First-principles data

DFT (r2SCAN) predicts that Zr2Ni4GaAl (P-3m1) has an electrons per atom (filled shells, Ga 4p) of 2.6, a band centre from the Fermi level (filled shells, Ga 4p) of -3.08 eV, an electrons per atom (filled shells, Al 3p) of 2.5 and a band centre from the Fermi level (filled shells, Al 3p) of -2.94 eV.
DFT (r2SCAN) predicts that ScMgNi2 (Fm-3m) has an elastic constant (C11) of 141 GPa, an elastic constant (C12) of 90.9 GPa and an elastic constant (C44) of 56.2 GPa.